According to EAM (force field), FeCo₄Pt₅ (Pmmm) has a K_0 of 231 GPa.
According to DFT (r2SCAN), a (110)-oriented surface of TaWSi₄ (P4/mmm) (11.4 Å film) has a surface energy σ of 2.41 J/m².
At the MACE-MPA-0 (machine-learned potential) level, Hf₃ZrN₄O₂ (Amm2) shows a formation energy of -2.26 eV atom⁻¹.
According to HSE06+D3, a 2D sheet of PbMnBr₄ (P2/m) (1 layer) has an ionisation energy of 7.26 eV.
According to hybrid DFT (HSE06), Cd₄S₃Te (Cm) has an a-axis length of 15.80 angstrom, a unit cell dimension b of 4.289 angstrom, a unit-cell parameter c of 7.407 angstrom, a mass per unit volume of 5.037 g/cm³, a mean NN distance of 2.588 angstrom and a cell angle beta (conventional cell) of 117.8 degrees.
According to SCAN, a neutral O vacancy (next to 1 Hf and 2 Sn) in HfSnO4 (P-421m) (24-atom cell) has a theoretical largest spacing between adjacent energy levels near the Fermi level of 1.758 eV and a theoretical E_LUMO − E_HOMO of 1.758 eV.
According to DD-RSH-CAM, a neutral vacant oxygen site (site 1 of 4) in HgB₄O₇ (mercury tetraborate) (Pmn2₁) (48-atom cell) (remark: doubtful: the moment doesn't fit the electron count, so bands are partly filled on this k-mesh) has a theoretical largest spacing between adjacent energy levels near the Fermi level of 3.394 eV, a theoretical E_LUMO − E_HOMO of 0.000 eV, a net spin magnetic moment per cell of 1 μB and a maximum atom-resolved spin moment of 0.439 μB.
According to PET-OMat-S (machine-learned potential), Co₄RhNiAl₆ (Imm2) has a G_VRH of 76.21 GPa, a Young's modulus (Voigt–Reuss–Hill average) of 199.1 GPa, a maximum zone-centre phonon frequency ω_max of the modelled cell of 380.6 cm-1, a mixing energy relative to Rh₅NiAl₆ and Co₅NiAl₆ in the Immm structure of 10.95 meV/atom, a Poisson's ratio from the Hill-averaged bulk and shear moduli of 0.306 and a polycrystalline longitudinal sound velocity of 6.515 km/s.
According to DFT (r2SCAN), monazite lanthanum chromate(V) has a formation energy of -2.84 eV atom⁻¹.
According to r2SCAN+SOC, a neutral vacant titanium site (site 1 of 2) in Nb₂Ti₃C₅ (R3̄m) (40-atom cell) (remark: doubtful: the cell's symmetry or starting geometry may have kept it from a lower structure) has a density of states within about 0.4 eV of the Fermi energy of 0.260 states/eV per atom.
At the hybrid DFT (HSE06) level, a 2D sheet of TiHf₂S₆ (P3̄1m) (1 layer) shows an ionisation energy of 6.75 eV.
According to mBEEF, tin replacing indium (site 1 of 7) in In₇P₅Sb₂ (P1) (1 in 14) has a theoretical E_LUMO − E_HOMO of 0.000 eV.
At the DFT (r2SCAN) level, Ce₂CuO₄ (I4/mmm) (remark: doubtful) shows a density of states within about 0.4 eV of the Fermi energy of 0.723 states/eV per atom.
According to r2SCAN+D3(BJ)+SOC, hafnium replacing gold in beta-Ti₃Au (1 in 8) has a density of states within about 0.4 eV of the Fermi energy of 1.104 states/eV per atom.
According to r2SCAN+SOC, the (101) surface of Ta3WMo2 (P4/mmm) (12.1 Å film) has a density of states within about 0.2 eV of the Fermi energy of 0.820 states/eV per atom.
At the vdW-DF2 level, a (101̄0)-oriented surface of TiCoAl (P6₃/mmc) (3.6 Å film) shows a workfunction of 2.70 eV.
At the r2SCAN+rVV10 level, CoVS₃ (P2₁/m) shows a density of states within about 0.2 eV of the Fermi energy of 0.415 states/eV per atom.
According to HISS, MgBeSe₂ (Cm) has a theoretical E_g of 4.05 eV.
At the hybrid DFT (HSE06) level, a (111)-oriented surface of Ni₆BSn₂ (Fm3̄m) (13.0 Å film) (remark: doubtful: it includes the strain energy of another functional's geometry) shows a surface energy σ of 1.41 J/m².
At the hybrid DFT (HSE06) level, a (100)-oriented film of CaNiCN (about 9 Å thick (on the ordered crystal's own axes), with Pb for the outermost Ca) (remark: doubtful) shows a density of states within about 0.2 eV of the Fermi energy of 0.208 states/eV per atom.
According to SevenNet-0+D3(BJ) (machine-learned potential), a (100)-oriented surface of Y₂VAsO₈ (I4̄m2) (3.5 Å film) has a surface energy σ of 0.81 J/m².
According to r2SCAN+SOC, Ta₄Nb₃ (R3̄m) has a density of states within about 0.4 eV of the Fermi energy of 1.305 states/eV per atom.
According to DFT (PBEsol), a (100)-oriented surface of SrZn₂Sn₂ (P2₁/m) (4.7 Å film) has a density of states within about 0.2 eV of the Fermi energy of 0.436 states/eV per atom.
At the DFT (PBEsol) level, a (100)-oriented surface of ZrCoPt₂ (I4/mmm) (3.9 Å film) shows a theoretical E_g of 0.00 eV.
At the DFT (r2SCAN) level, a (110)-oriented surface of Ta₂NbRu₃ (P4/mmm) (4.3 Å film) shows a workfunction of 4.44 eV.
According to r2SCAN+rVV10, Pt substituting for Ru (next to 5 Ni, 3 Ru and 6 Si) in RuNiSi (P3m1) (16.7% Pt) has a density of states within about 0.4 eV of the Fermi energy of 0.553 states/eV per atom.
At the hybrid DFT (HSE06) level, the (110) surface of Sc5Co4Pd (P4/mmm) (8.7 Å film) (remark: doubtful: it includes the strain energy of another functional's geometry) shows a surface energy σ of 1.88 J/m².
According to DFT (PBEsol), Ga₅PSb₄ (Imm2) (remark: without LO-TO splitting) has a maximum zone-center phonon frequency (no LO-TO splitting) of 339 cm-1.
At the DFT (LDA) level, germanium replacing arsenic in Ga₄NPAs₂ (P4̄m2) (1 in 8) shows a theoretical E_LUMO − E_HOMO of 0.000 eV.
According to BEEF-vdW, HfZrH₄S₄ (C2/m) (remark: doubtful: the cell and its end members may not have kept one structure) has a mixing energy relative to HfH₂S₂ and ZrH₂S₂ in the C2/m structure of 0.496 meV/atom.
According to DFT (r2SCAN), NaBa3RuO6 (R-3c) (remark: not the ground state) has a maximum atom-resolved spin moment of 1.774 μB.
At the DFT (PBEsol) level, a (100)-oriented surface of ScCo₄Sb₂ (P4₂/mnm) (10.9 Å film) shows a workfunction of 4.59 eV.